According to r2SCAN+rVV10 with HSE06 band edges, Ac2O3(0001) with a fcc Co(111) overlayer (remark: this method failed a lab check: a barrier's change between two metals on one substrate) has a Schottky barrier height for electrons of 1.91 eV and a Schottky barrier height for holes of 2.98 eV.
According to r2SCAN+rVV10 with HSE06 band edges, Fm-3m VN(100) on Fm-3m Mg2Ge(110) (remark: this method failed a lab check: a barrier's change between two metals on one substrate) has a Schottky barrier height for electrons of 0.218 eV and a Schottky barrier height for holes of 0.203 eV.